compound & system & method & remark & result \\
\hline
isolated neutral Y–Xe atom pair & zero of energy at infinitely separated atoms, lowest electronic state obtained & scalar-relativistic PBE0 & not checked against measurements & interaction energy (0.8 Å apart) 628.2 eV; interaction energy (0.9 Å apart) 404.4 eV; interaction energy (1 Å apart) 272.9 eV; interaction energy (1.1 Å apart) 189.4 eV; interaction energy (1.2 Å apart) 133.5 eV; interaction energy (1.3 Å apart) 94.95 eV \\
isolated neutral Cr–Bi atom pair & zero of energy at infinitely separated atoms, lowest electronic state obtained & scalar-relativistic PBE0 & not checked against measurements; lacks spin-orbit coupling, which matters here & interaction energy (1.1 Å apart) 133.6 eV; interaction energy (1.2 Å apart) 89.71 eV; interaction energy (1.3 Å apart) 59.51 eV; interaction energy (1.4 Å apart) 39.80 eV; interaction energy (1.5 Å apart) 26.36 eV; interaction energy (1.6 Å apart) 17.34 eV \\
isolated neutral Fe–Cs atom pair & zero of energy at infinitely separated atoms, lowest electronic state obtained & scalar-relativistic Hartree-Fock & not checked against measurements & interaction energy (2.2 Å apart) 4.516 eV; interaction energy (2.4 Å apart) 3.054 eV; interaction energy (2.6 Å apart) 2.040 eV \\
an isolated pair of neutral H and Lu atoms & lowest electronic state found, relative to the separate atoms & scalar-relativistic CCSD(T) & not checked against measurements & interaction energy (0.07 Å apart) 7824.6 eV; interaction energy (0.1 Å apart) 4465.9 eV; interaction energy (0.125 Å apart) 3067.8 eV; interaction energy (0.15 Å apart) 2210.1 eV; interaction energy (0.2 Å apart) 1239.0 eV; interaction energy (0.25 Å apart) 748.4 eV \\
isolated neutral Mn–Ag atom pair & zero of energy at infinitely separated atoms, lowest electronic state obtained & scalar-relativistic r2SCAN & not checked against measurements & interaction energy (1.2 Å apart) 54.52 eV; interaction energy (1.3 Å apart) 35.45 eV; interaction energy (1.4 Å apart) 23.11 eV; interaction energy (1.5 Å apart) 15.06 eV; interaction energy (1.6 Å apart) 9.242 eV; interaction energy (1.8 Å apart) 2.937 eV \\
an isolated pair of neutral C and Ru atoms & lowest electronic state found, relative to the separate atoms & scalar-relativistic PBE0 & not checked against measurements & interaction energy (0.15 Å apart) 8710.4 eV; interaction energy (0.2 Å apart) 5135.1 eV; interaction energy (0.25 Å apart) 3265.6 eV; interaction energy (0.3 Å apart) 2144.1 eV; interaction energy (0.35 Å apart) 1454.4 eV; interaction energy (0.4 Å apart) 1019.5 eV \\
an isolated pair of neutral Cr and Sr atoms & lowest electronic state found, relative to the separate atoms & scalar-relativistic r2SCAN & not checked against measurements & interaction energy (2 Å apart) 2.431 eV; interaction energy (2.2 Å apart) 1.428 eV; interaction energy (2.4 Å apart) 0.598 eV; interaction energy (2.6 Å apart) 0.030 eV; interaction energy (2.8 Å apart) -0.309 eV \\
isolated neutral K–Ru atom pair & zero of energy at infinitely separated atoms, lowest electronic state obtained & scalar-relativistic ωB97M-V & not checked against measurements & interaction energy (0.25 Å apart) 8845.7 eV; interaction energy (0.3 Å apart) 5879.8 eV; interaction energy (0.35 Å apart) 4044.8 eV; interaction energy (0.4 Å apart) 2804.9 eV; interaction energy (0.45 Å apart) 2012.7 eV; interaction energy (0.5 Å apart) 1484.8 eV \\
isolated neutral Cl–Sn atom pair & zero of energy at infinitely separated atoms, lowest electronic state obtained & scalar-relativistic LDA & not checked against measurements & interaction energy (1.2 Å apart) 58.79 eV; interaction energy (1.3 Å apart) 38.38 eV; interaction energy (1.4 Å apart) 24.11 eV; interaction energy (1.5 Å apart) 14.21 eV; interaction energy (1.6 Å apart) 7.411 eV; interaction energy (1.8 Å apart) -0.217 eV \\
isolated neutral In–Pb atom pair & zero of energy at infinitely separated atoms, lowest electronic state obtained & scalar-relativistic PBE0 & not checked against measurements; lacks spin-orbit coupling, which matters here & interaction energy (2 Å apart) 3.880 eV; interaction energy (2.2 Å apart) 0.719 eV; interaction energy (2.4 Å apart) -0.958 eV; interaction energy (2.6 Å apart) -1.687 eV \\
isolated neutral Rh–Os atom pair & zero of energy at infinitely separated atoms, lowest electronic state obtained & scalar-relativistic ωB97M-V & not checked against measurements; lacks spin-orbit coupling, which matters here & interaction energy (1.8 Å apart) 1.127 eV; interaction energy (2 Å apart) -1.599 eV; interaction energy (2.2 Å apart) -2.416 eV \\
isolated neutral Na–Mg atom pair & zero of energy at infinitely separated atoms, lowest electronic state obtained & scalar-relativistic r2SCAN & not checked against measurements & interaction energy (0.8 Å apart) 94.42 eV; interaction energy (0.9 Å apart) 57.58 eV; interaction energy (1 Å apart) 36.17 eV; interaction energy (1.1 Å apart) 23.62 eV; interaction energy (1.2 Å apart) 16.12 eV; interaction energy (1.3 Å apart) 11.51 eV \\
isolated neutral Ge–As atom pair & zero of energy at infinitely separated atoms, lowest electronic state obtained & scalar-relativistic PBE0 & not checked against measurements & interaction energy (2 Å apart) -2.527 eV \\
isolated neutral Ti–In atom pair & zero of energy at infinitely separated atoms, lowest electronic state obtained & scalar-relativistic ωB97M-V & not checked against measurements & interaction energy (1.2 Å apart) 68.43 eV; interaction energy (1.3 Å apart) 46.41 eV; interaction energy (1.4 Å apart) 31.64 eV; interaction energy (1.5 Å apart) 21.69 eV; interaction energy (1.6 Å apart) 14.84 eV; interaction energy (1.8 Å apart) 6.888 eV \\
isolated neutral Na–Sn atom pair & zero of energy at infinitely separated atoms, lowest electronic state obtained & scalar-relativistic ωB97M-V & not checked against measurements & interaction energy (0.25 Å apart) 6107.5 eV; interaction energy (0.3 Å apart) 4034.8 eV; interaction energy (0.35 Å apart) 2815.9 eV; interaction energy (0.4 Å apart) 2013.3 eV; interaction energy (0.45 Å apart) 1452.6 eV; interaction energy (0.5 Å apart) 1065.6 eV \\
an isolated pair of neutral Se and Te atoms & lowest electronic state found, relative to the separate atoms & scalar-relativistic r2SCAN & not checked against measurements & interaction energy (0.7 Å apart) 873.1 eV; interaction energy (0.8 Å apart) 531.3 eV; interaction energy (0.9 Å apart) 326.4 eV; interaction energy (1 Å apart) 206.4 eV; interaction energy (1.1 Å apart) 134.4 eV; interaction energy (1.2 Å apart) 89.06 eV \\
isolated neutral N–P atom pair & zero of energy at infinitely separated atoms, lowest electronic state obtained & scalar-relativistic ωB97M-V & not checked against measurements & interaction energy (0.8 Å apart) 67.28 eV; interaction energy (0.9 Å apart) 35.70 eV; interaction energy (1 Å apart) 16.13 eV; interaction energy (1.1 Å apart) 4.683 eV; interaction energy (1.2 Å apart) -1.668 eV; interaction energy (1.3 Å apart) -4.886 eV \\
isolated neutral Ag–Bi atom pair & zero of energy at infinitely separated atoms, lowest electronic state obtained & scalar-relativistic r2SCAN & not checked against measurements; lacks spin-orbit coupling, which matters here & interaction energy (2 Å apart) 2.534 eV; interaction energy (2.2 Å apart) -0.210 eV; interaction energy (2.4 Å apart) -1.278 eV \\
an isolated pair of neutral Cl and La atoms & lowest electronic state found, relative to the separate atoms & scalar-relativistic PBE0 & not checked against measurements & interaction energy (2 Å apart) -2.252 eV; interaction energy (2.2 Å apart) -4.316 eV \\
an isolated pair of neutral Li and Cu atoms & lowest electronic state found, relative to the separate atoms & scalar-relativistic r2SCAN & not checked against measurements & interaction energy (0.07 Å apart) 10675.8 eV; interaction energy (0.1 Å apart) 6258.8 eV; interaction energy (0.125 Å apart) 4375.0 eV; interaction energy (0.15 Å apart) 3199.0 eV; interaction energy (0.2 Å apart) 1841.0 eV; interaction energy (0.25 Å apart) 1128.3 eV \\
isolated neutral Ru–Rh atom pair & zero of energy at infinitely separated atoms, lowest electronic state obtained & scalar-relativistic PBE0 & not checked against measurements & interaction energy (0.3 Å apart) 11559.1 eV; interaction energy (0.35 Å apart) 7949.0 eV; interaction energy (0.4 Å apart) 5467.2 eV; interaction energy (0.45 Å apart) 3872.0 eV; interaction energy (0.5 Å apart) 2836.9 eV; interaction energy (0.6 Å apart) 1617.9 eV \\
isolated neutral Co–Nb atom pair & zero of energy at infinitely separated atoms, lowest electronic state obtained & scalar-relativistic ωB97M-V & not checked against measurements & interaction energy (0.25 Å apart) 11207.4 eV; interaction energy (0.3 Å apart) 7263.5 eV; interaction energy (0.35 Å apart) 4845.7 eV; interaction energy (0.4 Å apart) 3377.0 eV; interaction energy (0.45 Å apart) 2410.8 eV; interaction energy (0.5 Å apart) 1758.7 eV \\
isolated neutral Ar–Pt atom pair & zero of energy at infinitely separated atoms, lowest electronic state obtained & scalar-relativistic Hartree-Fock & not checked against measurements & interaction energy (0.3 Å apart) 8121.3 eV; interaction energy (0.35 Å apart) 5457.1 eV; interaction energy (0.4 Å apart) 3777.5 eV; interaction energy (0.45 Å apart) 2668.8 eV; interaction energy (0.5 Å apart) 1931.2 eV; interaction energy (0.6 Å apart) 1082.5 eV \\
isolated neutral Ir–Pb atom pair & zero of energy at infinitely separated atoms, lowest electronic state obtained & scalar-relativistic MP2 & not checked against measurements & interaction energy (0.45 Å apart) 8221.9 eV; interaction energy (1 Å apart) 376.1 eV; interaction energy (1.1 Å apart) 240.9 eV \\
an isolated pair of neutral Se and Ba atoms & lowest electronic state found, relative to the separate atoms & scalar-relativistic PBE0 & not checked against measurements & interaction energy (0.7 Å apart) 920.3 eV; interaction energy (0.8 Å apart) 557.2 eV; interaction energy (0.9 Å apart) 350.8 eV; interaction energy (1 Å apart) 230.9 eV; interaction energy (1.1 Å apart) 156.4 eV; interaction energy (1.2 Å apart) 107.3 eV \\
isolated neutral Rb–I atom pair & zero of energy at infinitely separated atoms, lowest electronic state obtained & scalar-relativistic LDA & not checked against measurements & interaction energy (0.3 Å apart) 11375.3 eV; interaction energy (0.35 Å apart) 7786.1 eV; interaction energy (0.4 Å apart) 5368.5 eV; interaction energy (0.45 Å apart) 3814.2 eV; interaction energy (0.5 Å apart) 2811.5 eV; interaction energy (0.6 Å apart) 1636.5 eV \\
isolated neutral Mo–Ba atom pair & zero of energy at infinitely separated atoms, lowest electronic state obtained & scalar-relativistic LDA & not checked against measurements & interaction energy (1.4 Å apart) 46.85 eV; interaction energy (1.5 Å apart) 29.24 eV; interaction energy (1.6 Å apart) 17.62 eV; interaction energy (1.8 Å apart) 5.122 eV; interaction energy (2 Å apart) 0.256 eV; interaction energy (2.2 Å apart) -1.105 eV \\
isolated neutral Sn–W atom pair & zero of energy at infinitely separated atoms, lowest electronic state obtained & scalar-relativistic CCSD(T) & not checked against measurements & interaction energy (0.45 Å apart) 5634.0 eV; interaction energy (1 Å apart) 282.0 eV \\
isolated neutral S–Xe atom pair & zero of energy at infinitely separated atoms, lowest electronic state obtained & scalar-relativistic Hartree-Fock & not checked against measurements & interaction energy (3.25 Å apart) 0.234 eV \\
an isolated pair of neutral Al and Cd atoms & lowest electronic state found, relative to the separate atoms & scalar-relativistic PBE0 & not checked against measurements & interaction energy (1.8 Å apart) 4.538 eV; interaction energy (2 Å apart) 1.926 eV; interaction energy (2.2 Å apart) 0.605 eV; interaction energy (2.4 Å apart) -0.026 eV; interaction energy (2.6 Å apart) -0.291 eV \\
Al–Al pair (neutral atoms, isolated) & zero of energy at infinitely separated atoms, lowest electronic state obtained & scalar-relativistic CCSD(T) & not checked against measurements & interaction energy (0.1 Å apart) 12490.2 eV; interaction energy (0.125 Å apart) 8771.7 eV; interaction energy (0.15 Å apart) 6475.4 eV; interaction energy (0.2 Å apart) 3830.8 eV; interaction energy (0.25 Å apart) 2414.3 eV; interaction energy (0.3 Å apart) 1602.6 eV \\
isolated neutral Cl–As atom pair & zero of energy at infinitely separated atoms, lowest electronic state obtained & scalar-relativistic PBE0 & not checked against measurements & interaction energy (0.2 Å apart) 10477.9 eV; interaction energy (0.25 Å apart) 6441.4 eV; interaction energy (0.3 Å apart) 4164.0 eV; interaction energy (0.35 Å apart) 2833.3 eV; interaction energy (0.4 Å apart) 2020.0 eV; interaction energy (0.45 Å apart) 1490.6 eV \\